Compound & System & Functional & Remark & Initial-state O 1s binding-energy shift (relative to its element's mean in the defect-free film) [eV] & Initial-state O 1s binding-energy shift (relative to the same atom without the defect) [eV] \\
\hline
amorphous InGaZnO4 quenched at 270 K/ps & O atom (bonded to 1 In, 1 Ga and 2 Zn; 2.87 Å from the defect) at interstitial H (charge +1; as a hydroxyl; nearest metals Zn at 2.5 Å, Ga at 2.6 Å, In at 2.6 Å, Zn at 2.9 Å and In at 3.1 Å) & DFT-r2SCAN & not checked against measurements; a learned potential made the glass; without the cell's charged background, about 0.2 eV higher per unit of positive charge; with the core hole its sign may differ & -0.07 & 0.07 \\